First-principles data

Compound  Case  Method  Remark  Result
α-cristobalite SiO2(101) with 4.9 single silanols per nm²  band of the La-O stretch of O bonded to Hf and La (mixed with the skeletal bend at Hf bonded to three N and O; 2 modes per cell) at the reacting site after the step La-O-H* + Hf(NMe2)4 → La-O-Hf(NMe2)3* + HNMe2 (earlier: LaCp3 binds at O-H and loses Cp as CpH, then H2O replaces the grafted group's Cp with OH, releasing CpH (twice)), 1.6 nm² cell  PBEsol  not checked against measurements; another conformer than in r2SCAN+rVV10; other bonds also changed, which the equation doesn't show; the product may have lower forms; less sure, as it couples to atoms that were held; rough, from few k-points  infrared intensity (per cell, summed over both in-plane directions) 420 km/mol
hydrogen-terminated silicon (110) with one hydrogen atom on every surface atom  band of the antisymmetric deformation of CH3 bonded to Si (6 modes per cell) at the reacting site after the step Si-H* + SiMe3(NMe2) → Si-SiMe3* + HNMe2, cell area 1.3 nm²  rev-vdW-DF2  not checked against measurements; the product may have lower forms  infrared intensity (per cell, field normal to the surface) 3.8 km/mol